First-principles data

2H-ZnSe, B4-type starting model; MS2 (remark: doubtful: it includes the strain energy of another functional's geometry); energy relative to the P63mc (form 1) phase: 3.49 meV per atom